Simulation summary

Formula & Theory & Remark & Result \\
\hline
BaCu₂O₂(001) [I4₁/amd] covered by TiSi₂(001) [Fddd] & r2SCAN+rVV10 & this method failed a lab check: work of separation & interfacial work of separation 1.92 J m⁻² \\
ZnO(101̄0) [P6₃mc] covered by TmN(100) [Fm3̄m] & r2SCAN+rVV10 & - & interfacial work of separation 1.70 J m⁻²; shortest nearest-neighbour distance across the interface 2.05 Å; dipole-induced potential shift at the interface -1.11 eV \\
BaS₃(100) [P4̄2₁m] covered by Ta₄AlC₃(0001) [P6₃/mmc] & r2SCAN+rVV10 & this method failed a lab check: work of separation & interfacial work of separation 3.69 J m⁻² \\
As(0001) [R3̄m] covered by Zr₅Al₃C(101̄0) [P6₃/mcm] & r2SCAN+rVV10 & - & interfacial work of separation 1.87 J m⁻²; shortest nearest-neighbour distance across the interface 2.40 Å; work function difference (film minus the substrate) 0.15 eV \\
Ge₄As₂Te₇(0001) [R3̄m] covered by Ni₃B(010) [Pnma] & r2SCAN+rVV10 & this method failed a lab check: work of separation & interfacial work of separation 2.79 J m⁻² \\
BaNiO₃(101̄0) [P6₃/mmc] covered by Ba₃V₂O₈(0001) [R3̄m] & r2SCAN+rVV10 & - & interfacial work of separation 0.86 J m⁻²; shortest nearest-neighbour distance across the interface 2.82 Å; dipole-induced potential shift at the interface -0.26 eV \\
Bi₁₂SiO₂₀(110) [I23] covered by CaHI(001) [P4/nmm] & r2SCAN+rVV10 & - & interfacial work of separation 0.19 J m⁻²; shortest nearest-neighbour distance across the interface 3.46 Å; dipole-induced potential shift at the interface 0.04 eV \\
Pt(100) [Fm3̄m] covered by CoSn₂(110) [I4/mcm] & r2SCAN+rVV10 & - & interfacial work of separation 3.62 J m⁻²; shortest nearest-neighbour distance across the interface 2.63 Å; work function difference (film minus the substrate) -1.22 eV \\
BaAgP(101̄0) [P6₃/mmc] covered by Ni₃Se₂(011̄2) [R32] & r2SCAN+rVV10 & this method failed a lab check: work of separation & interfacial work of separation 1.41 J m⁻² \\
In(101) [I4/mmm] covered by WC(112̄0) [P6̄m2] & r2SCAN+rVV10 & - & interfacial work of separation 2.50 J m⁻²; shortest nearest-neighbour distance across the interface 2.31 Å; work function difference (film minus the substrate) 0.80 eV \\
CuAu(101) on TiSi(210) (FeB structure) & r2SCAN+rVV10 & - & interfacial work of separation 2.59 J m⁻²; adhesion energy Wad (capped at twice the metal's surface energy) 2.59 J m⁻²; Young–Dupré contact angle 33 degrees; interfacial distance 1.80 Å \\
CdO(100) [Fm3̄m] covered by LaS(100) [Fm3̄m] & r2SCAN+rVV10 & this method failed a lab check: work of separation & interfacial work of separation 1.95 J m⁻² \\
Rh(001)/WO₃(001) & r2SCAN+rVV10 & this method failed a lab check: a work of adhesion's change between two substrates & interfacial work of separation 0.97 J m⁻²; adhesion energy Wad (capped at twice the metal's surface energy) 0.97 J m⁻²; Young–Dupré contact angle 133 degrees \\
Pm-3m ZrRh3(110) on Cm ScAl3N4(010) [wurtzite (11-20)] & r2SCAN+rVV10 & this method failed a lab check: work of separation & interfacial work of separation 2.44 J m⁻² \\
R-3m Ba3P2O8(0001) on P63/mmc MoSe2(0001) & r2SCAN+rVV10 & - & interfacial work of separation 0.32 J m⁻²; shortest nearest-neighbour distance across the interface 3.60 Å; dipole-induced potential shift at the interface -0.47 eV \\
Si₂N₂O(110) [Cmc2₁] covered by YFeO₃(110) [Pnma] & r2SCAN+rVV10 & - & interfacial work of separation 2.49 J m⁻²; shortest nearest-neighbour distance across the interface 1.65 Å; dipole-induced potential shift at the interface -2.64 eV \\
I4/mmm Ba2PbO4(001) on Pmn21 Ag3PS4(100) & r2SCAN+rVV10 & - & interfacial work of separation 0.69 J m⁻²; shortest nearest-neighbour distance across the interface 2.02 Å; dipole-induced potential shift at the interface -1.70 eV \\
Ir(001)/Sc₂O₃(110) & r2SCAN+rVV10 & this method failed a lab check: a work of adhesion's change between two substrates & interfacial work of separation 1.73 J m⁻²; adhesion energy Wad (capped at twice the metal's surface energy) 1.73 J m⁻²; Young–Dupré contact angle 121 degrees \\
Ni₃B(010) [Pnma] covered by LaSe(100) [Fm3̄m] & r2SCAN+rVV10 & - & interfacial work of separation 2.97 J m⁻²; shortest nearest-neighbour distance across the interface 2.32 Å; work function difference (film minus the substrate) -2.00 eV \\
CaMg₂Bi₂(101̄1) [P3̄m1] covered by ScAlN₂(100) [Pmc2₁] [wurtzite (11-20)] & r2SCAN+rVV10 & - & interfacial work of separation 1.05 J m⁻²; shortest nearest-neighbour distance across the interface 2.05 Å; dipole-induced potential shift at the interface -0.92 eV \\
Lu₂O₃(110) [Ia3̄] covered by NdOBr(001) [P4/nmm] & r2SCAN+rVV10 & - & interfacial work of separation 0.33 J m⁻²; shortest nearest-neighbour distance across the interface 3.10 Å; dipole-induced potential shift at the interface -0.03 eV \\
GeO₂(101̄1) [P3₁21] covered by V(110) [Im3̄m] & r2SCAN+rVV10 & this method failed a lab check: work of separation & interfacial work of separation 2.81 J m⁻² \\
BAs(110) [F4̄3m] covered by CoAl(110) [Pm3̄m] & r2SCAN+rVV10 & this method failed a lab check: work of separation & interfacial work of separation 2.50 J m⁻² \\
Im-3m Cr(100) on P63/mmc InSe(0001) & r2SCAN+rVV10 & this method failed a lab check: work of separation & interfacial work of separation 1.23 J m⁻² \\